ScAlN2 (C2/m, No. 12), -3% [001] uniaxial strain by DFT-PBE => calculated lowest direct band-gap energy E_dir 1.551 eV
SiC (Imm2, No. 44) by HSE06@PBE => calculated lowest direct band-gap energy E_dir 1.791 eV; vs experimental value: SiC (3C, F-43m): smallest direct gap = 6.0 eV (298 K)
thortveitite-type In2Ge2O7 (C2/m) by HSE06@PBE => calculated lowest direct band-gap energy E_dir 3.768 eV; vs experimental value: band gap = 4.43 eV
Ag2ClI (R-3m, No. 166) by DFT-r2SCAN => calculated lowest direct band-gap energy E_dir 1.153 eV
YGaAl2N4 (Pm) by HSEsol => calculated lowest direct band-gap energy E_dir 3.861 eV
Na2TeO4 (Fddd, No. 70) by PBE0@PBE => calculated lowest direct band-gap energy E_dir 4.877 eV
CdI2-type MgI2 (P-3m1, No. 164), (0001) in-plane biaxial strain of +2.4%, no out-of-plane cell relaxation by vdW-DF2 => calculated lowest direct band-gap energy E_dir 2.956 eV
Cd2HfSiN4 (Pc) by HSE06@PBE => calculated lowest direct band-gap energy E_dir 2.715 eV
In2AlGaO6 (Cm, No. 8) by HSE06@PBE => calculated lowest direct band-gap energy E_dir 3.020 eV
LuZn3PAs2 (P-6m2, No. 187), -1% [0001] uniaxial strain by r2SCAN+D4 => calculated lowest direct band-gap energy E_dir 1.280 eV
LiInSe2 (Pna21) by PBE0@PBE => calculated lowest direct band-gap energy E_dir 3.118 eV; vs experimental value: band gap = 2.86 eV (orthorhombic, direct)
NaCl-type NaH, biaxially strained by +2% in the (001) plane by DFT-HSE06 => calculated lowest direct band-gap energy E_dir 5.692 eV